First-principles data

180° ferroelectric domain wall parallel to (110) in the polar orthorhombic (Pca2_1) phase of ZrO2, with the tetragonal pattern reversed and the polar layers in register
functional: r2SCAN+rVV10
remark: not checked against measurements
wall energy: 156.3 mJ/m²
barrier for the whole wall to move one step (with oxygen crossing the cation plane): 33.3 mJ/m²
field that removes the barrier for the whole wall to move at 0 K (with oxygen crossing the cation plane): 4.1 MV/cm
change in polarization across the wall (with oxygen crossing the cation plane): 132.8 μC/cm²
expansion across the wall: -7 pm

the 180° domain wall on (010) in polar orthorhombic (Pca21) HfO2, with the tetragonal pattern kept and the polar layers shifted by half a cell, strained across the polar axis by 0% along a and -3% along b
functional: LDA on r2SCAN+rVV10 geometries
remark: not checked against measurements
wall energy: 501.4 mJ/m²
barrier for the whole wall to move one step (with oxygen staying in its cation tetrahedron): 140.2 mJ/m²

180° ferroelectric domain wall parallel to (010) in the polar orthorhombic (Pca2_1) phase of Hf0.911Si0.089O2, tetragonal distortion pattern reversed across the wall, polar layers aligned, Pbca-like at the wall, single random configuration of 168 sites
functional: r2SCAN+rVV10
remark: not checked against measurements
wall energy: 18 mJ/m²

w-MgSe with a 180° domain wall on (21-30), IDB* wall with one kink per 2.5 unit cells, moving by kink propagation, -3% biaxial strain in the basal plane
functional: DFT-PBEsol
remark: not checked against measurements
wall energy: 107.5 mJ/m²
barrier for the whole wall to move one step: 78.4 mJ/m²
change in polarization across the wall: 111.3 μC/cm²

w-ZnS with a 180° domain wall on (11-20), armchair inversion domain wall, biaxial strain of +4% normal to the polar axis
functional: DFT-PBEsol
remark: not checked against measurements
wall energy: 126.4 mJ/m²
barrier for the whole wall to move one step: 108.3 mJ/m²
change in polarization across the wall: 117.5 μC/cm²

w-BeO with a 180° domain wall on (11-20), armchair inversion domain wall, biaxial strain of +4% normal to the polar axis
functional: LDA on r2SCAN+rVV10 geometries
remark: not checked against measurements
wall energy: 233.8 mJ/m²
barrier for the whole wall to move one step: 246.4 mJ/m²

the 180° domain wall on (11-20) in wurtzite GaN, the armchair inversion boundary, at +3% biaxial strain across the polar axis
functional: LDA on r2SCAN+rVV10 geometries
remark: not checked against measurements
wall energy: 333.2 mJ/m²
barrier for the whole wall to move one step: 259.2 mJ/m²

w-LiI with a 180° domain wall on (11-20), armchair inversion domain wall, biaxial strain of -3% normal to the polar axis
functional: r2SCAN+rVV10
remark: not checked against measurements
wall energy: 43.8 mJ/m²
barrier for the whole wall to move one step: 44.2 mJ/m²
change in polarization across the wall: 49.9 μC/cm²